First-principles data

compound & case & functional & total Bader charge summed over the adsorbate atoms, net of nuclear charge [e] & change in surface work function due to the adsorbate [eV] \\
\hline
TaF5 adsorbed on bare Ru(0001) & coverage 0.99 per nm², intact & r²SCAN+rVV10 & -0.51 & 0.69 \\